Simulation summary

r²SCAN predicts that a neutral Ta vacancy in a sheet of TaNbAgS4 (28-atom cell) (remark: doubtful) has a work function φ of 6.0 eV.
LDA gives the (101̄1) face of CoPd intermetallic (R3̄m) (film thickness 9.1 Å) a work function φ of 5.0 eV.